First-principles data

| Formula | System | Functional | Remark | Result |
|---|---|---|---|---|
| Si52N56H16 supercell representing Si-rich amorphous SiN:H with 13 at% H | reaction Si-H + HBr → Si-Br + H2 of one molecule with one Si-H bond, at one 1.48 Å bond picked as typical, with the attacked Si bonded to 1 H, 2 N and 1 Si, and the leaving H to 1 Si, at the transition state | r2SCAN+rVV10 | the glass is a bond-switching model; the highest of 3 saddles; a higher saddle may lie on the way | separation between the Si under attack and the departing H 3.01 Å; distance of the molecule's bromine atom from the attacked silicon atom 2.25 Å; separation between the incoming molecule's Br and the transferred H 2.26 Å; leaving-H to transferred-H distance 0.76 Å |
| amorphous In-Ga mixed oxide with a molar In-to-Ga ratio of 1:1 | O atom (bonded to 2 In and 2 Ga; 3.83 Å from the defect) at an O vacancy (charge 0; the missing O was bonded to 2 In and 2 Ga; nearest metals In at 2.0 Å, Ga at 2.0 Å, Ga at 2.4 Å, In at 2.9 Å and In at 3.4 Å) | HSE06 on r2SCAN geometries | such values missed their lab check; a learned potential made the glass | ¹⁷O quadrupole coupling constant (C_Q) -3.34 MHz |
| parallel-plate capacitor of wurtzite-type AlN(0001) with both Al(111) plates grounded | 8 cation planes thick, fcc Al strained to fit the film, abrupt single-domain model, polarized from bottom to top, with one N vacancy in the layer of cation plane 4 from the bottom, one per 58 Å², neutral cell, planes counted from the interface that the polarization points away from | r2SCAN+rVV10 | not checked against measurements; an electrode reconstructed | out-of-plane polar cation–anion displacement in cation layer 1 0.53 Å; out-of-plane polar cation–anion displacement in cation layer 2 0.54 Å; out-of-plane polar cation–anion displacement in cation layer 3 0.54 Å; out-of-plane polar cation–anion displacement in cation layer 4 0.60 Å; out-of-plane polar cation–anion displacement in cation layer 5 0.62 Å; out-of-plane polar cation–anion displacement in cation layer 6 0.62 Å |
| zinc blende silicon carbide | Cr incorporated on the C sublattice, Q = +2 e, N_unpaired = 2, Cr shifted off the lattice site (quasi-interstitial with adjacent vacancy), free-carrier scattering omitted, N_defect = 1 x 10^20 cm^-3 | HSE06 (partly with r2SCAN force constants) + T-matrix and Boltzmann transport | the same calculation in r2SCAN missed its lab check on dopants that give free carriers; the defect's scattering is probably a little low; leaves out scattering by the defect's spin or reorientation; may not be converged in the phonon mesh; from a small supercell, whose images affect the defect strongly; the force constants are rough | reduction in lattice thermal conductivity at 300 K 71 %; Δ(1/κ) at 300 K 4.4 m K/kW |